- HfZrO4 [Pc], aluminum–aluminum complex (AlHf–AlHf), polar orthorhombic phase, Hf and Zr in alternate (001) planes, charge -1, spin 1/2, about C1 symmetry, nucleus: O with 1 Al at 1.86 Å, 1 Zr at 2.17 Å and 1 Hf at 2.26 Å, 2.86 Å from the atom with the most spin: r²SCAN on HSE06 geometries (remark: this charge is never the stable one) ¹⁷O CQ 2.24 MHz, net spin within the atom's Voronoi cell 0.040 electrons
- alpha-Al2O3 [R-3c], Au on Al's site, charge +1, spin 1/2, about C1 symmetry, nucleus: O with 3 Al at 1.86 to 2.00 Å and 1 Au at 1.97 Å, 1.97 Å from the atom with the most spin: r²SCAN on HSE06 geometries ¹⁷O CQ -7.59 MHz, net spin within the atom's Voronoi cell 0.024 electrons
- HfSiO4 [I41/amd], phosphorus–phosphorus complex (PSi–PSi), charge +1, spin 1/2, about C1 symmetry, nucleus: O with 1 P at 1.61 Å and 2 Hf at 2.23 to 2.28 Å, 1.61 Å from the atom with the most spin: r²SCAN on HSE06 geometries (remark: this charge is never the stable one) ¹⁷O CQ -5.77 MHz, net spin within the atom's Voronoi cell 0.021 electrons
- C-type Y2O3, zinc substitutional on yttrium (ZnY), charge +1, spin 1, on the Y site with 6 O at a mean 2.28 Å, about C2 symmetry, nucleus: O with 3 Y at 2.26 to 2.36 Å, with the most spin, mean of 2 alike: r²SCAN on HSE06 geometries (remark: a lower, rearranged state exists) ¹⁷O CQ -13.1 MHz, net spin within the atom's Voronoi cell 0.730 electrons
- ZrSiO4 [I41/amd], F on O's site next to La on Zr's site, charge -1, spin 1/2, about Cs symmetry, nucleus: O with 1 Si at 1.60 Å and 2 Zr at 2.14 to 2.21 Å, 2.14 Å from the atom with the most spin: DD-PBE0 on HSE06 geometries (remark: this charge is never the stable one; the sign means little, as η is near 1) ¹⁷O CQ -2.77 MHz
- HfO2 [Pca21], Sc on Hf's site, charge +1, spin 1, about C1 symmetry, nucleus: O with 3 Hf at 2.02 to 2.22 Å, 2.57 Å from the atom with the most spin: r²SCAN on HSE06 geometries (remark: a lower, rearranged state exists; the electron may be partly the host's own) ¹⁷O CQ 1.98 MHz, net spin within the atom's Voronoi cell 0.107 electrons
- ZnO, palladium substitutional on zinc (PdZn), charge 0, spin 1, about Cs symmetry, nucleus: O with 3 Zn at 1.97 Å and 1 Pd at 2.14 Å, 2.14 Å from the atom with the most spin, mean of 2 alike: r²SCAN on HSE06 geometries ¹⁷O CQ -2.00 MHz, net spin within the atom's Voronoi cell 0.174 electrons
- baddeleyite (ZrO2), hydrogen–magnesium complex (H_i–Mg_Zr), charge 0, spin 1/2, about C1 symmetry, nucleus: O with 3 Zr at 2.08 to 2.17 Å and 1 O at 2.35 Å, 2.35 Å from the atom with the most spin: r²SCAN on HSE06 geometries (remark: this charge is never the stable one) ¹⁷O CQ -3.62 MHz, net spin within the atom's Voronoi cell 0.243 electrons